Simulation summary

According to GGA-PBEsol, the magnesium gallium boride MgGaB4 in P6/mmm has a theoretical band gap Eg of 0.0 eV.
At the HSE level, C3Si in Pmma (+1.5% biaxial strain in the (001) plane) shows a theoretical band gap Eg of 1.7 eV.
At the HSE level, the chromium silver zinc oxide Cr4AgZnO8 in F-43m shows a theoretical band gap Eg of 0.0 eV.
According to LDA, RbKSe5 in Cm has a theoretical band gap Eg of 0.5 eV.